DFT results

DFT-r2SCAN predicts that an O atom (bonded to 1 In, 1 Ga and 1 Zn; 3.25 Å from the defect) at interstitial H (charge +1; as a hydroxyl; nearest metals Zn at 2.5 Å, Ga at 2.7 Å, In at 2.8 Å, Zn at 2.9 Å and Zn at 3.0 Å) in reduced-density amorphous InGaZnO4 (ρ = 5.53 g cm⁻³) (remark: not checked against measurements; a learned potential made the glass; without the cell's charged background, about 0.2 eV higher per unit of positive charge; with the core hole its sign may differ) has an O 1s binding energy shift without final-state effects, relative to the O average in the defect-free film of -0.08 eV and an initial-state O 1s core-level binding energy shift relative to the same atom in the defect-free structure of 0.03 eV.
DFT-r2SCAN gives an O atom (bonded to 1 Ga and 3 Zn; 2.94 Å from the defect) at an O vacancy holding one H (charge +1; as H on metal; the missing O was bonded to 2 Ga and 1 Zn; nearest metals Ga at 1.7 Å, Zn at 2.9 Å, Ga at 3.0 Å, Zn at 3.4 Å and Zn at 3.4 Å) in amorphous Ga-Zn-O with Ga:Zn = 1:2 (remark: not checked against measurements; a learned potential made the glass; without the cell's charged background, about 0.2 eV higher per unit of positive charge; with the core hole its sign may differ) an O 1s binding energy shift without final-state effects, relative to the O average in the defect-free film of 0.61 eV and an initial-state O 1s core-level binding energy shift relative to the same atom in the defect-free structure of -0.30 eV.